Computed values

formula & symmetry & functional & result \\
\hline
La$_2$PtRh$_4$Sb$_3$ & P$\bar{4}$m2 & r2SCAN meta-GGA & absorptive part of the interband relative permittivity at 0.5 eV 67; absorptive part of the interband relative permittivity at 0.75 eV 45; absorptive part of the interband relative permittivity at 1 eV 31; absorptive part of the interband relative permittivity at 1.25 eV 27; absorptive part of the interband relative permittivity at 1.5 eV 21; absorptive part of the interband relative permittivity at 2 eV 15 \\
Al$_2$Pd$_8$Zn & C2/m & r2SCAN meta-GGA & absorptive part of the interband relative permittivity at 3 eV 10; absorptive part of the interband relative permittivity at 5 eV 5.3 \\
V12RhGe3 & Pmmm & r2SCAN meta-GGA & absorptive part of the interband relative permittivity at 0.5 eV 120; absorptive part of the interband relative permittivity at 0.75 eV 65; absorptive part of the interband relative permittivity at 1 eV 56; absorptive part of the interband relative permittivity at 1.25 eV 50; absorptive part of the interband relative permittivity at 1.5 eV 47; absorptive part of the interband relative permittivity at 2 eV 32 \\
Au$_3$Ir$_3$La$_8$Rh & R$\bar{3}$m & r2SCAN meta-GGA & absorptive part of the interband relative permittivity at 3 eV 14; absorptive part of the interband relative permittivity at 5 eV 7.2 \\